* BN in F-43m, #216, H at an interstitial site (H_i), charge +1, no free-carrier scattering, 1e20 defects/cm³: r2SCAN + T-matrix and Boltzmann transport (remark: this method missed its lab check on dopants that give free carriers; the defect's scattering is probably a little low; rough, as an atom is too loosely held to be harmonic) lattice thermal conductivity at 300 K with a boundary scattering length of 20 nm 59.5 W/mK, lattice thermal conductivity at 300 K with a boundary scattering length of 100 nm 153 W/mK, lattice thermal conductivity at 300 K with a boundary scattering length of 1000 nm 285 W/mK
* Be-substituted wurtzite ZnO (50% cation-site substitution), stress-free, one quasi-random Zn24Be24O48 cell: r2SCAN+rVV10 volume per cation 18.12 Å^3, lattice constant ratio (c/a) 1.615, average internal structural parameter u 0.3793
* wurtzite GaN in P63mc, Hf on Ga's site, charge +1: HSE06 (partly with r2SCAN force constants) + T-matrix (remark: not checked against measurements; the defect's scattering is probably a little low; a weak resonance can come from the cell's size; from a small supercell, whose images affect the defect strongly) resonant frequency of phonon–defect scattering 3.0 THz
* Mo(110), with half a layer of O in threefold hollows (2×1), reaction Hf(NMe2)4 → Hf(NMe2)3* + NMe2* (Hf(NMe2)4 = tetrakis(dimethylamido)hafnium), 1.12 nm² cell, gas at 10 Pa: transition-state theory on r2SCAN+rVV10 (remark: this method missed its lab check on sticking probabilities; from a constrained structure, not a true saddle; the adsorbed molecule has a nearly broken bond; with estimated vibrations) log10 of the net rate per site in s⁻¹ at 150 °C, for this reaction in the absence of competing ones -30.9, log10 of the net rate per site in s⁻¹ at 250 °C, for this reaction in the absence of competing ones -22.6, log10 of the net rate per site in s⁻¹ at 350 °C, for this reaction in the absence of competing ones -16.9, log10 of the net rate per site in s⁻¹ at 450 °C, for this reaction in the absence of competing ones -12.8
* stack of α-In2Se3-type In2S3 (fourfold side up), α-In2Se3-type In2S3 (fourfold side down) and α-In2Se3-type In2S3 (fourfold side down) (bottom to top) in AcBbA BaAcB AbBcA stacking, sites lettered from the bottom, anions in capitals: DFT-LDA (remark: not checked against measurements; rough, as the gap is nearly or fully closed; the LDA lacks long-range dispersion) layer-layer binding energy per vdW interface 9.73 meV Å⁻²
* SiO2-on-Si3N4 structure, Si atom (bonded to 3 O at 1.65 to 1.67 Å and 1 Si at 2.63 Å; 1.4 Å from the defect's centre; 1.8 Å into the amorphous SiO2 from the interface) at an O vacancy (charge 0; 2.7 Å into the amorphous SiO2 from the interface) in a stack: r2SCAN ΔSCF on HSE06 geometries (remark: atoms' shifts narrowly missed their lab check; one small model of the interface; the frozen core made Si's shifts 12% too large in test molecules) change in the same atom's Si 2p binding energy on introducing the defect -0.77 eV
* dried amorphous SiO2, with strained, exposed Si and 1.4 free OH per nm², MoOCl4 adsorbed, 1.45 nm² cell: transition-state theory on r2SCAN+rVV10 (remark: not checked against measurements; one patch of a glass that a learned potential made; the slab has a lower form) Arrhenius E_des for intact molecular desorption at 250 °C 0.77 eV, log10(ν_des / s⁻¹) for desorption of the intact molecule at 250 °C 17.5, log10 k_des (k_des in s⁻¹) for desorption of the intact molecule at 150 °C 8.3, log10 k_des (k_des in s⁻¹) for desorption of the intact molecule at 250 °C 10.0, log10 k_des (k_des in s⁻¹) for desorption of the intact molecule at 350 °C 11.2, log10 k_des (k_des in s⁻¹) for desorption of the intact molecule at 450 °C 12.0
* gas-phase reaction LaEt3 + NH3 → LaEt2(NH2) + C2H6: ωB97M(2)//PBE0-D3(BJ) (remark: not checked against measurements; the reactants first form a complex; the barrier from the reactants' complex may be much higher) enthalpy of activation at 298 K (one step, relative to separated reactants) -25.8 kJ/mol
* Mo monomer on monolayer MoS2: rev-vdW-DF2 (remark: the same calculation in r2SCAN+rVV10 missed its lab check on metal adatoms; functionals disagree on its spin) adatom binding energy relative to the free atom (negative = bound) -1.715 eV
* isolated neutral Mg–Mn atom pair, lowest electronic state found, classical scattering by the repulsive part of the potential, by centre-of-mass energy: scalar-relativistic LDA (remark: not checked against measurements) diffusion cross section at 100 eV 2.89 Å², diffusion cross section at 300 eV 1.62 Å², diffusion cross section at 1000 eV 0.739 Å², diffusion cross section at 3000 eV 0.339 Å²
* ZrAu3 in Pmmn, (010) top surface, current along [100], single crystal with fully diffuse surfaces, with the a axis shorter than b: r2SCAN + a Boltzmann size-effect model (remark: not checked against measurements; its bulk resistivity comes from a calculation that missed its lab check) line resistivity at 295 K (5 nm CD, aspect ratio 1) 71.9 micro-ohm cm, line resistivity at 295 K (10 nm CD, aspect ratio 1) 50.8 micro-ohm cm, line resistivity at 295 K (20 nm CD, aspect ratio 1) 40.9 micro-ohm cm
* CuAl2 in I4/mcm, O trapped at a vacancy of Cu, O next to 4 Al, including the vacancy's formation, O taken from O2 gas, removed Cu referred to the pure element: PBEsol on rescaled r2SCAN geometries (remark: not checked against measurements) solution energy E_sol excluding zero-point energy -2.70 eV, impurity solution energy after r2SCAN zero-point correction -2.67 eV
* an isolated pair of neutral N and Re atoms, lowest electronic state found, relative to the separate atoms: scalar-relativistic PBE0 (remark: not checked against measurements; lacks spin-orbit coupling, which matters here) interatomic potential at 0.8 Å 134.2 eV, interatomic potential at 0.9 Å 74.39 eV, interatomic potential at 1 Å 40.11 eV, interatomic potential at 1.1 Å 20.11 eV, interatomic potential at 1.2 Å 8.302 eV, interatomic potential at 1.3 Å 1.216 eV
* pseudomorphic Os on clean cubic TaN(100): GGA-PBEsol (remark: the same calculation in r2SCAN+rVV10 missed its lab check on wetting; depends on the slab's thickness, as the crystal is unstable; a layer relaxed to another structure in this method; a soft, vacancy-free slab, unlike the real crystal; the slab's layers can slide, which moves energies by 0.2 eV) ΔE_f (ML 1) per atom vs. unstrained bulk metal, negative for wetting 1.95 eV, Δγ for the first monolayer, bulk-metal reference 3.24 J/m², −E_ads per atom for the first monolayer, relative to free atoms (positive = bound) 7.51 eV
* CHCHCCCHCHC* → CCHCHC* + CHCHC* on Ir(211): harmonic transition-state theory on RPBE//rev-vdW-DF2 200 °C forward rate constant, log10(k/s⁻¹) -1.1, 300 °C forward rate constant, log10(k/s⁻¹) 1.4, 400 °C forward rate constant, log10(k/s⁻¹) 3.1, log10 of the reverse rate coefficient in s⁻¹ per surface site at 300 °C, for unit coverages of the reacting species -6.2
* reaction OH* → H* + O* on Sc/Si-terminated ScSi(010) (axes c < a < b): RPBE//rev-vdW-DF2 (remark: the program warned about an electronic state) reaction barrier measured from the adsorbed reactant 1.29 eV
* amorphous In-Ga-Zn-O (In:Ga:Zn = 4:2:3), In atom (bonded to 5 O and 1 H; to 5 O without the defect; 2.12 Å from the defect) at interstitial H (charge -1; as H on metal; nearest metals In at 1.9 Å, In at 2.1 Å, In at 3.0 Å, Zn at 3.3 Å and Ga at 3.6 Å): r2SCAN meta-GGA (remark: such values missed their lab check, which had only other elements; a learned potential made the glass; usually not the lowest form at this charge) ¹¹⁵In nuclear quadrupole coupling constant (C_Q) -261 MHz, electric field gradient asymmetry parameter 0.42
* clean (0001) surface of ruthenium, O atom (bonded to C, and to 2 Ru of the surface) of intact adsorbed benzaldehyde, coverage 0.99 per nm²: RPBE ΔSCF on r2SCAN+rVV10 geometries (remark: its lab check passed, but had no case like this) oxygen 1s electron binding energy below the Fermi level after calibration against a single experimental peak 530.55 eV
* aqueous [MoO3(C2H3O2)(OH)]²⁻, trigonal bipyramidal, singlet, ligand bound by 1 carboxyl O; ligand, in any protonation state: acetate: ωB97M-V/SMD//B3LYP-D4 with 12 explicit outer waters (remark: a species often fell apart among outer waters) combined IAO charge of all outer-sphere H2O molecules -0.52 e
* rutile TiO2 with 1 Y for Ti and 1 P for Ti in 8 formula units, lowest arrangement found, stress-free, space group P1, the ideal rutile cell's axes a ≤ b: DFT-LDA (remark: the same calculation in r2SCAN+rVV10 missed its lab check; the cell is polar, so this may be a frozen ferroelectric's response; undoped rutile TiO2 comes out much too soft) a-axis soft-mode frequency 89 cm^-1, wavenumber of the soft transverse optical phonon polarised along b 89 cm^-1, soft-mode frequency ω_s in the c direction 189 cm^-1, a-axis soft-mode contribution normalized to the a-axis ionic dielectric constant 0.16, fractional soft-mode contribution to ε_ion along b 0.13, proportion of the ionic dielectric response along c arising from the soft phonon 0.16
* monoclinic HfO2, Na-for-Hf substitution (Na_Hf), charge -2, spin 1/2, about C1 symmetry, nucleus: Na with 7 O at 2.20 to 2.45 Å, part of the defect, 2.36 Å from the atom with the most spin: PBEsol on HSE06 geometries (remark: this charge is never the stable one) ²³Na NQCC 2.99 MHz, spin density integrated over the atom's Voronoi cell 0.009 electrons
* NBr2 + H⁺ + 2e⁻ channel in the electron ionization of gas-phase NHBr2: ωB97M-V//ωB97X-D3(BJ) (remark: not checked against measurements) reaction threshold energy from thermochemistry at 0 K 16.98 eV
* clean (110) surface of tungsten, Si atom (in H7NSi3; bonded to 2 H and N, and to 2 W of the surface; Si-N 1.82 Å, Si-surface W 2.53 to 2.65 Å) of reacted trisilylamine (split into H8NSi3 (on W) and H (on W)), coverage 0.88 per nm²: PBEsol ΔSCF on r2SCAN+rVV10 geometries (remark: not checked against measurements; other products may be lower) ΔBE(Si 2p3/2) vs. Si bonded to 3 H and N in SiH3(NSi2H6)(g) (adsorbate-free surface work function added) -1.61 eV
* a-In-Zn-O (cation ratio In:Zn = 5:1), Zn atom (neighbours O at 1.94, 1.98 and 2.05 Å; H at 1.73 Å; nearest metal Zn at 3.07 Å; 1.73 Å from the defect) at an O vacancy holding two H (charge +2; as one H on metal and a hydroxyl; the missing O was bonded to 4 In and 1 Zn; nearest metals Zn at 2.0 Å, In at 2.3 Å, In at 2.6 Å, In at 2.7 Å and In at 2.8 Å): r2SCAN meta-GGA (remark: not checked against measurements; a learned potential made the glass; without the cell's charged background, about 0.2 eV higher per unit of positive charge; with the core hole its sign may differ) initial-state chemical shift of the Zn 1s binding energy from its mean in the defect-free film 0.83 eV, defect-induced initial-state shift in the Zn 1s binding energy of the same atom 0.90 eV
* a Si dangling bond (backed by three O) near the interface of SiO2 on the polar faces of 4H-SiC, 4.6 Å into the amorphous SiO2 from interface 1, the Si face, (0001), of 4H-SiC against SiO2, total charge 0, reaction: Si• + HCl → Si-Cl + H: RPBE + transition-state theory with a kT/h prefactor (remark: one path at one site in one model; not checked against measurements) log10(k_forward [s⁻¹]), ZPE included, at 125 °C 8.2, log10(k_forward [s⁻¹]), ZPE included, at 400 °C 10.4, log10 k_−1 (k_−1 in s⁻¹, reverse step, ZPE-corrected) at 125 °C 7.0, log10 k_−1 (k_−1 in s⁻¹, reverse step, ZPE-corrected) at 400 °C 9.6
* the reaction Mo(NH2)F5* → Mo(NH)F5* + H* on Mo/N-terminated β-Mo2N(001): r2SCAN+rVV10//rev-vdW-DF2 (remark: this method puts whole depositions too far uphill; may include the slab's own magnetism) ΔE_rxn (species adsorbed separately) 0.13 eV
* adsorbate-free CoSi2(111) cut to expose an intact Si-Co-Si sandwich layer, surface Si atom (bonded to 2 Co and Si, and to O of the adsorbate; 0.1 Å above the adsorbate-free surface's top heavy atom) beside reacted N2O (split into N2 (on Co) and O (on Si)), coverage 0.91 per nm²: r2SCAN on r2SCAN+rVV10 geometries (remark: other products may be lower) Bader charge on Si in the ground state 1.11 e, final-state partial charge on Si from Bader analysis, including the charge of the core hole 0.44 e
* addition MoO2Br2(g) + NH3(g) → Mo(NH2O)(OH)Br2(g): ωB97X-D3(BJ) reaction entropy ΔS_r (298 K, 1 bar) -129.3 J/(mol K), zero-point energy difference (products minus reactants) 11.9 kJ/mol
* tetragonal (P42/nmc) phase of Hf0.5Zr0.5O2 with cation-site Al on 3.12% of cation sites and anion-site F on 1.56% of anion sites, stress-free, one quasi-random Zr16Hf15AlO63F cell: r2SCAN+rVV10 mean Al charge state from Bader partitioning, positive for electron loss 2.60 e, mean Hf charge state from Bader partitioning, positive for electron loss 2.74 e, mean Zr charge state from Bader partitioning, positive for electron loss 2.70 e, mean O charge state from Bader partitioning, positive for electron loss -1.36 e, mean F charge state from Bader partitioning, positive for electron loss -0.88 e
* Zn substituting for one Al atom in the top layer of Al/Sc-terminated Al3Sc(111): rev-vdW-DF2 (remark: this method missed its lab check on pure metals) E_f(Zn_Al) with respect to solid Zn and Al 0.32 eV, energy of segregation from the corresponding site 4.9 Å deep to this site (negative if favorable) 0.17 eV
* 2×1-reconstructed Si(100) slab with both atoms of every dimer singly H-terminated, Cl atom (in Cl3In; bonded to In, and to Si of the surface) of reacted InCl3 (inserted into a surface Si-Si bond), coverage 0.85 per nm²: HSE06 ΔSCF on r2SCAN+rVV10 geometries (remark: not checked against measurements; other products may be lower) ΔE_B(Cl 2p3/2) relative to In-bonded Cl in InCl3 gas -1.54 eV
* peroxide defect formed by hole self-trapping (charge state +2) in a-InGaZnO4, on atoms within a few Å of an O site at the top of the valence band, originally bonded to Zn at 1.89 Å, Zn at 1.98 Å, Zn at 2.00 Å, Zn at 2.00 Å, Fermi level at the conduction band minimum, against the perfect film: DD-PBE0 (remark: a learned potential made the glass; not checked against measurements, and a related check on crystals missed; one site in one model) formation energy at charge +2 3.98 eV